1. thermal ALD of Rh on Rh(111) from Rh(MeCp)(chd), then NH3, then H2, doses: 10 Pa for 2 s then 100 Pa for 10 s then 100 Pa for 10 s, with 5 s purges, chd: 1,3-cyclohexadiene: a mean-field microkinetic model on r²SCAN+rVV10//rev-vdW-DF2 (worse than guessing on published processes) (remark: this model missed its lab check; the model has no sink for the precursor's carbon, so any that stays limits growth; the slab's lower magnetic state isn't used) onset temperature of the ALD window in a scan from 50 to 400 °C 325 °C